compound & space group & functional & theoretical minimum direct band gap [eV] & density [g/cm3] & E$_{compound}$ − E$_{competing}$ phases [meV per atom] \\
\hline
ScHfTaO6 & Pbcn & hybrid DFT (HSE06) & 5.71 & 7.79 & 18 \\